DFT results

RbLi2BiCl6 [No. 148]
functional: GGA-PBEsol
static dielectric constant: 9